pseudomorphically strained Ru thin film on an adsorbate-free TiC(100) substrate by r2SCAN+rVV10 (remark: this method missed its lab check on wetting) -> energy change per atom on transferring metal from its unstrained bulk to monolayer 1 (negative when it wets) 1.34 eV, differential formation energy per atom of monolayer 2 (reference: unstrained bulk metal) -0.13 eV, differential formation energy per atom of monolayer 3 (reference: unstrained bulk metal) 0.62 eV, energy per unit area to cover the bare substrate with one monolayer taken from the bulk metal 2.30 J m⁻², energy released per atom on forming the first monolayer from free gas-phase atoms (positive if exothermic) 5.33 eV
fully strained (unrelaxed in-plane) epitaxial Fe layer on Cu(111) by r2SCAN+rVV10 (remark: this method missed its lab check on wetting) -> energy change per atom on transferring metal from its unstrained bulk to monolayer 1 (negative when it wets) 0.54 eV, differential formation energy per atom of monolayer 2 (reference: unstrained bulk metal) 0.02 eV, differential formation energy per atom of monolayer 3 (reference: unstrained bulk metal) 0.07 eV, energy per unit area to cover the bare substrate with one monolayer taken from the bulk metal 1.58 J m⁻², energy released per atom on forming the first monolayer from free gas-phase atoms (positive if exothermic) 4.34 eV, energy per atom to bury the first monolayer beneath the top substrate layer -0.18 eV
fully strained (unrelaxed in-plane) epitaxial Pd layer on Ta(100) by RPBE (remark: the same calculation in r2SCAN+rVV10 missed its lab check on wetting; this method wrongly makes the bulk metal magnetic) -> energy change per atom on transferring metal from its unstrained bulk to monolayer 1 (negative when it wets) -1.47 eV, differential formation energy per atom of monolayer 2 (reference: unstrained bulk metal) -0.30 eV, differential formation energy per atom of monolayer 3 (reference: unstrained bulk metal) 0.17 eV, energy per unit area to cover the bare substrate with one monolayer taken from the bulk metal -2.11 J m⁻²
pseudomorphic molybdenum on the bare (0001) surface of θ-phase TaN terminated by tantalum by rev-vdW-DF2 (remark: the same calculation in r2SCAN+rVV10 missed its lab check on wetting) -> energy change per atom on transferring metal from its unstrained bulk to monolayer 1 (negative when it wets) 0.22 eV, differential formation energy per atom of monolayer 2 (reference: unstrained bulk metal) 0.14 eV, differential formation energy per atom of monolayer 3 (reference: unstrained bulk metal) 0.32 eV, energy per unit area to cover the bare substrate with one monolayer taken from the bulk metal 0.47 J m⁻², energy released per atom on forming the first monolayer from free gas-phase atoms (positive if exothermic) 6.54 eV
fully strained (unrelaxed in-plane) epitaxial Re layer on W(110) by rev-vdW-DF2 (remark: the same calculation in r2SCAN+rVV10 missed its lab check on wetting) -> energy change per atom on transferring metal from its unstrained bulk to monolayer 1 (negative when it wets) 0.04 eV, differential formation energy per atom of monolayer 2 (reference: unstrained bulk metal) 0.21 eV, differential formation energy per atom of monolayer 3 (reference: unstrained bulk metal) 0.22 eV, energy per unit area to cover the bare substrate with one monolayer taken from the bulk metal 0.09 J m⁻², energy released per atom on forming the first monolayer from free gas-phase atoms (positive if exothermic) 8.04 eV, energy per atom to bury the first monolayer beneath the top substrate layer 0.26 eV
pseudomorphic Pd on TiN(111), θ_O = 1 ML on the sites of the next N plane by RPBE (remark: the same calculation in r2SCAN+rVV10 missed its lab check on wetting; this method wrongly makes the bulk metal magnetic; an idealized termination) -> energy change per atom on transferring metal from its unstrained bulk to monolayer 1 (negative when it wets) 1.27 eV, differential formation energy per atom of monolayer 2 (reference: unstrained bulk metal) -0.06 eV, differential formation energy per atom of monolayer 3 (reference: unstrained bulk metal) 0.02 eV, energy per unit area to cover the bare substrate with one monolayer taken from the bulk metal 2.62 J m⁻²
fully strained (unrelaxed in-plane) epitaxial Cu layer on V(110) by rev-vdW-DF2 (remark: the same calculation in r2SCAN+rVV10 missed its lab check on wetting) -> energy change per atom on transferring metal from its unstrained bulk to monolayer 1 (negative when it wets) -0.28 eV, differential formation energy per atom of monolayer 2 (reference: unstrained bulk metal) -0.02 eV, differential formation energy per atom of monolayer 3 (reference: unstrained bulk metal) 0.08 eV, energy per unit area to cover the bare substrate with one monolayer taken from the bulk metal -0.72 J m⁻², energy released per atom on forming the first monolayer from free gas-phase atoms (positive if exothermic) 3.88 eV, energy per atom to bury the first monolayer beneath the top substrate layer 0.79 eV
fully strained (unrelaxed in-plane) epitaxial V layer on Hf(0001) by rev-vdW-DF2 (remark: the same calculation in r2SCAN+rVV10 missed its lab check on wetting) -> energy change per atom on transferring metal from its unstrained bulk to monolayer 1 (negative when it wets) 0.88 eV, differential formation energy per atom of monolayer 2 (reference: unstrained bulk metal) 0.29 eV, differential formation energy per atom of monolayer 3 (reference: unstrained bulk metal) 0.52 eV, energy per unit area to cover the bare substrate with one monolayer taken from the bulk metal 1.61 J m⁻², energy per atom to bury the first monolayer beneath the top substrate layer -0.19 eV
coherent epitaxial Ir layer on a one-monolayer-thick MoS2 sheet by PBEsol (remark: the same calculation in r2SCAN+rVV10 missed its lab check on wetting) -> energy change per atom on transferring metal from its unstrained bulk to monolayer 1 (negative when it wets) 2.90 eV, differential formation energy per atom of monolayer 2 (reference: unstrained bulk metal) 0.76 eV, differential formation energy per atom of monolayer 3 (reference: unstrained bulk metal) 0.71 eV, energy per unit area to cover the bare substrate with one monolayer taken from the bulk metal 5.44 J m⁻², energy released per atom on forming the first monolayer from free gas-phase atoms (positive if exothermic) 5.48 eV
fully strained (unrelaxed in-plane) epitaxial Pd layer on Os(0001) by r2SCAN+rVV10 (remark: this method missed its lab check on wetting; this method wrongly makes the bulk metal magnetic) -> energy change per atom on transferring metal from its unstrained bulk to monolayer 1 (negative when it wets) -0.56 eV, differential formation energy per atom of monolayer 2 (reference: unstrained bulk metal) -0.05 eV, differential formation energy per atom of monolayer 3 (reference: unstrained bulk metal) 0.06 eV, energy per unit area to cover the bare substrate with one monolayer taken from the bulk metal -1.38 J m⁻²
fully strained (unrelaxed in-plane) epitaxial Ir layer on Hf(0001) by r2SCAN+rVV10 (remark: this method missed its lab check on wetting; the slab's magnetism may be an artefact) -> energy change per atom on transferring metal from its unstrained bulk to monolayer 1 (negative when it wets) -0.42 eV, differential formation energy per atom of monolayer 2 (reference: unstrained bulk metal) 1.84 eV, differential formation energy per atom of monolayer 3 (reference: unstrained bulk metal) 0.67 eV, energy per unit area to cover the bare substrate with one monolayer taken from the bulk metal -0.77 J m⁻², energy released per atom on forming the first monolayer from free gas-phase atoms (positive if exothermic) 8.00 eV, energy per atom to bury the first monolayer beneath the top substrate layer -0.45 eV
fully strained (unrelaxed in-plane) epitaxial Zn layer on V(110) by RPBE (remark: the same calculation in r2SCAN+rVV10 missed its lab check on wetting) -> energy change per atom on transferring metal from its unstrained bulk to monolayer 1 (negative when it wets) -0.60 eV, differential formation energy per atom of monolayer 2 (reference: unstrained bulk metal) -0.10 eV, differential formation energy per atom of monolayer 3 (reference: unstrained bulk metal) 0.01 eV, energy per unit area to cover the bare substrate with one monolayer taken from the bulk metal -1.48 J m⁻², energy released per atom on forming the first monolayer from free gas-phase atoms (positive if exothermic) 1.34 eV
fully strained (unrelaxed in-plane) epitaxial Nb layer on Mo(100) by RPBE (remark: the same calculation in r2SCAN+rVV10 missed its lab check on wetting) -> energy change per atom on transferring metal from its unstrained bulk to monolayer 1 (negative when it wets) -0.43 eV, differential formation energy per atom of monolayer 2 (reference: unstrained bulk metal) -0.01 eV, differential formation energy per atom of monolayer 3 (reference: unstrained bulk metal) -0.08 eV, energy per unit area to cover the bare substrate with one monolayer taken from the bulk metal -0.68 J m⁻², energy released per atom on forming the first monolayer from free gas-phase atoms (positive if exothermic) 6.82 eV, energy per atom to bury the first monolayer beneath the top substrate layer 0.37 eV
fully strained (unrelaxed in-plane) epitaxial Os layer on Re(0001) by rev-vdW-DF2 (remark: the same calculation in r2SCAN+rVV10 missed its lab check on wetting) -> energy change per atom on transferring metal from its unstrained bulk to monolayer 1 (negative when it wets) -0.14 eV, differential formation energy per atom of monolayer 2 (reference: unstrained bulk metal) 0.23 eV, differential formation energy per atom of monolayer 3 (reference: unstrained bulk metal) 0.00 eV, energy per unit area to cover the bare substrate with one monolayer taken from the bulk metal -0.34 J m⁻², energy released per atom on forming the first monolayer from free gas-phase atoms (positive if exothermic) 8.85 eV, energy per atom to bury the first monolayer beneath the top substrate layer 0.10 eV
pseudomorphic Ir on TiN(111), θ_O = 1 ML on the sites of the next N plane by rev-vdW-DF2 (remark: the same calculation in r2SCAN+rVV10 missed its lab check on wetting; an idealized termination) -> energy change per atom on transferring metal from its unstrained bulk to monolayer 1 (negative when it wets) 2.74 eV, differential formation energy per atom of monolayer 2 (reference: unstrained bulk metal) 0.00 eV, differential formation energy per atom of monolayer 3 (reference: unstrained bulk metal) 0.25 eV, energy per unit area to cover the bare substrate with one monolayer taken from the bulk metal 5.68 J m⁻², energy released per atom on forming the first monolayer from free gas-phase atoms (positive if exothermic) 4.97 eV
fully strained (unrelaxed in-plane) epitaxial Ag layer on Pd(100) by RPBE (remark: the same calculation in r2SCAN+rVV10 missed its lab check on wetting; the program warned about an electronic state; the slab's magnetism may be an artefact) -> energy change per atom on transferring metal from its unstrained bulk to monolayer 1 (negative when it wets) -0.37 eV, differential formation energy per atom of monolayer 2 (reference: unstrained bulk metal) 0.02 eV, energy per unit area to cover the bare substrate with one monolayer taken from the bulk metal -0.75 J m⁻², energy released per atom on forming the first monolayer from free gas-phase atoms (positive if exothermic) 2.39 eV, energy per atom to bury the first monolayer beneath the top substrate layer 0.30 eV
pseudomorphic Zn on Al(100) by r2SCAN+rVV10 (remark: this method missed its lab check on wetting) -> energy change per atom on transferring metal from its unstrained bulk to monolayer 1 (negative when it wets) 0.06 eV, differential formation energy per atom of monolayer 2 (reference: unstrained bulk metal) 0.06 eV, differential formation energy per atom of monolayer 3 (reference: unstrained bulk metal) 0.02 eV, energy per unit area to cover the bare substrate with one monolayer taken from the bulk metal 0.11 J m⁻², energy released per atom on forming the first monolayer from free gas-phase atoms (positive if exothermic) 1.63 eV, energy per atom to bury the first monolayer beneath the top substrate layer 0.04 eV
fully strained (unrelaxed in-plane) epitaxial Ni layer on Ta(110) by r2SCAN+rVV10 (remark: this method missed its lab check on wetting) -> energy change per atom on transferring metal from its unstrained bulk to monolayer 1 (negative when it wets) -0.23 eV, differential formation energy per atom of monolayer 2 (reference: unstrained bulk metal) 0.63 eV, differential formation energy per atom of monolayer 3 (reference: unstrained bulk metal) 0.51 eV, energy per unit area to cover the bare substrate with one monolayer taken from the bulk metal -0.48 J m⁻², energy released per atom on forming the first monolayer from free gas-phase atoms (positive if exothermic) 5.08 eV, energy per atom to bury the first monolayer beneath the top substrate layer 0.48 eV
pseudomorphic Co on Pd(111) by PBEsol (remark: the same calculation in r2SCAN+rVV10 missed its lab check on wetting) -> energy change per atom on transferring metal from its unstrained bulk to monolayer 1 (negative when it wets) 0.59 eV, differential formation energy per atom of monolayer 2 (reference: unstrained bulk metal) 0.09 eV, differential formation energy per atom of monolayer 3 (reference: unstrained bulk metal) 0.35 eV, energy per unit area to cover the bare substrate with one monolayer taken from the bulk metal 1.46 J m⁻², energy released per atom on forming the first monolayer from free gas-phase atoms (positive if exothermic) 5.22 eV, energy per atom to bury the first monolayer beneath the top substrate layer -0.55 eV
fully strained (unrelaxed in-plane) epitaxial Pt layer on Au(100) by PBEsol (remark: the same calculation in r2SCAN+rVV10 missed its lab check on wetting) -> energy change per atom on transferring metal from its unstrained bulk to monolayer 1 (negative when it wets) 0.75 eV, differential formation energy per atom of monolayer 2 (reference: unstrained bulk metal) 0.02 eV, differential formation energy per atom of monolayer 3 (reference: unstrained bulk metal) -0.02 eV, energy per unit area to cover the bare substrate with one monolayer taken from the bulk metal 1.44 J m⁻², energy per atom to bury the first monolayer beneath the top substrate layer -0.55 eV
fully strained (unrelaxed in-plane) epitaxial Fe layer on Mo(110) by r2SCAN+rVV10 (remark: this method missed its lab check on wetting) -> energy change per atom on transferring metal from its unstrained bulk to monolayer 1 (negative when it wets) -0.01 eV, differential formation energy per atom of monolayer 2 (reference: unstrained bulk metal) 0.02 eV, differential formation energy per atom of monolayer 3 (reference: unstrained bulk metal) 0.16 eV, energy per unit area to cover the bare substrate with one monolayer taken from the bulk metal -0.02 J m⁻², energy released per atom on forming the first monolayer from free gas-phase atoms (positive if exothermic) 4.89 eV, energy per atom to bury the first monolayer beneath the top substrate layer 0.46 eV
pseudomorphic Zn on monolayer WSe2 by rev-vdW-DF2 (remark: the same calculation in r2SCAN+rVV10 missed its lab check on wetting) -> energy change per atom on transferring metal from its unstrained bulk to monolayer 1 (negative when it wets) 0.70 eV, differential formation energy per atom of monolayer 2 (reference: unstrained bulk metal) 0.38 eV, differential formation energy per atom of monolayer 3 (reference: unstrained bulk metal) 0.23 eV, energy per unit area to cover the bare substrate with one monolayer taken from the bulk metal 1.18 J m⁻², energy released per atom on forming the first monolayer from free gas-phase atoms (positive if exothermic) 0.41 eV
pseudomorphic V on bare θ-TaN(0001), ending in Ta by PBEsol (remark: the same calculation in r2SCAN+rVV10 missed its lab check on wetting; a layer relaxed to another structure in this method) -> energy change per atom on transferring metal from its unstrained bulk to monolayer 1 (negative when it wets) 0.26 eV, differential formation energy per atom of monolayer 2 (reference: unstrained bulk metal) -0.11 eV, differential formation energy per atom of monolayer 3 (reference: unstrained bulk metal) 0.29 eV, energy per unit area to cover the bare substrate with one monolayer taken from the bulk metal 0.55 J m⁻²
pseudomorphic Au on Ir(100) by RPBE (remark: the same calculation in r2SCAN+rVV10 missed its lab check on wetting) -> energy change per atom on transferring metal from its unstrained bulk to monolayer 1 (negative when it wets) -0.48 eV, differential formation energy per atom of monolayer 2 (reference: unstrained bulk metal) 0.02 eV, differential formation energy per atom of monolayer 3 (reference: unstrained bulk metal) 0.06 eV, energy per unit area to cover the bare substrate with one monolayer taken from the bulk metal -1.03 J m⁻², energy released per atom on forming the first monolayer from free gas-phase atoms (positive if exothermic) 2.94 eV, energy per atom to bury the first monolayer beneath the top substrate layer 1.58 eV
fully strained (unrelaxed in-plane) epitaxial Hf layer on Ta(100) by RPBE (remark: the same calculation in r2SCAN+rVV10 missed its lab check on wetting) -> energy change per atom on transferring metal from its unstrained bulk to monolayer 1 (negative when it wets) -0.58 eV, differential formation energy per atom of monolayer 2 (reference: unstrained bulk metal) 0.30 eV, differential formation energy per atom of monolayer 3 (reference: unstrained bulk metal) 0.07 eV, energy per unit area to cover the bare substrate with one monolayer taken from the bulk metal -0.83 J m⁻², energy released per atom on forming the first monolayer from free gas-phase atoms (positive if exothermic) 6.47 eV, energy per atom to bury the first monolayer beneath the top substrate layer 1.11 eV
coherent epitaxial Au layer on a one-monolayer-thick WSe2 sheet by rev-vdW-DF2 (remark: the same calculation in r2SCAN+rVV10 missed its lab check on wetting) -> energy change per atom on transferring metal from its unstrained bulk to monolayer 1 (negative when it wets) 1.26 eV, differential formation energy per atom of monolayer 2 (reference: unstrained bulk metal) 0.18 eV, differential formation energy per atom of monolayer 3 (reference: unstrained bulk metal) -0.02 eV, energy per unit area to cover the bare substrate with one monolayer taken from the bulk metal 2.14 J m⁻², energy released per atom on forming the first monolayer from free gas-phase atoms (positive if exothermic) 2.11 eV
pseudomorphic Co on Re(0001) by PBEsol (remark: the same calculation in r2SCAN+rVV10 missed its lab check on wetting) -> energy change per atom on transferring metal from its unstrained bulk to monolayer 1 (negative when it wets) 0.10 eV, differential formation energy per atom of monolayer 2 (reference: unstrained bulk metal) 0.33 eV, differential formation energy per atom of monolayer 3 (reference: unstrained bulk metal) 0.34 eV, energy per unit area to cover the bare substrate with one monolayer taken from the bulk metal 0.24 J m⁻², energy released per atom on forming the first monolayer from free gas-phase atoms (positive if exothermic) 5.72 eV, energy per atom to bury the first monolayer beneath the top substrate layer 0.46 eV
fully strained (unrelaxed in-plane) epitaxial Os layer on Rh(111) by r2SCAN+rVV10 (remark: this method missed its lab check on wetting; the slab's magnetism may be an artefact) -> energy change per atom on transferring metal from its unstrained bulk to monolayer 1 (negative when it wets) 0.46 eV, differential formation energy per atom of monolayer 2 (reference: unstrained bulk metal) -0.07 eV, differential formation energy per atom of monolayer 3 (reference: unstrained bulk metal) 0.04 eV, energy per unit area to cover the bare substrate with one monolayer taken from the bulk metal 1.18 J m⁻², energy released per atom on forming the first monolayer from free gas-phase atoms (positive if exothermic) 8.10 eV, energy per atom to bury the first monolayer beneath the top substrate layer -0.42 eV
fully strained (unrelaxed in-plane) epitaxial Hf layer on Nb(100) by PBEsol (remark: the same calculation in r2SCAN+rVV10 missed its lab check on wetting) -> energy change per atom on transferring metal from its unstrained bulk to monolayer 1 (negative when it wets) -0.59 eV, differential formation energy per atom of monolayer 2 (reference: unstrained bulk metal) 0.23 eV, differential formation energy per atom of monolayer 3 (reference: unstrained bulk metal) 0.08 eV, energy per unit area to cover the bare substrate with one monolayer taken from the bulk metal -0.89 J m⁻², energy released per atom on forming the first monolayer from free gas-phase atoms (positive if exothermic) 7.65 eV, energy per atom to bury the first monolayer beneath the top substrate layer 0.92 eV
fully strained (unrelaxed in-plane) epitaxial Co layer on Pt(110) by RPBE (remark: the same calculation in r2SCAN+rVV10 missed its lab check on wetting) -> energy change per atom on transferring metal from its unstrained bulk to monolayer 1 (negative when it wets) -0.09 eV, energy per unit area to cover the bare substrate with one monolayer taken from the bulk metal -0.13 J m⁻², energy released per atom on forming the first monolayer from free gas-phase atoms (positive if exothermic) 4.44 eV, energy per atom to bury the first monolayer beneath the top substrate layer 0.01 eV
pseudomorphic Ag on Ta(110) by RPBE (remark: the same calculation in r2SCAN+rVV10 missed its lab check on wetting) -> energy change per atom on transferring metal from its unstrained bulk to monolayer 1 (negative when it wets) -0.46 eV, differential formation energy per atom of monolayer 2 (reference: unstrained bulk metal) -0.11 eV, differential formation energy per atom of monolayer 3 (reference: unstrained bulk metal) 0.05 eV, energy per unit area to cover the bare substrate with one monolayer taken from the bulk metal -0.93 J m⁻², energy released per atom on forming the first monolayer from free gas-phase atoms (positive if exothermic) 2.47 eV, energy per atom to bury the first monolayer beneath the top substrate layer 1.40 eV
pseudomorphic Al on Zr(0001) by RPBE (remark: the same calculation in r2SCAN+rVV10 missed its lab check on wetting; the slab's magnetism may be an artefact) -> energy change per atom on transferring metal from its unstrained bulk to monolayer 1 (negative when it wets) -0.40 eV, differential formation energy per atom of monolayer 2 (reference: unstrained bulk metal) 0.08 eV, differential formation energy per atom of monolayer 3 (reference: unstrained bulk metal) 0.04 eV, energy per unit area to cover the bare substrate with one monolayer taken from the bulk metal -0.69 J m⁻², energy released per atom on forming the first monolayer from free gas-phase atoms (positive if exothermic) 3.55 eV, energy per atom to bury the first monolayer beneath the top substrate layer 0.06 eV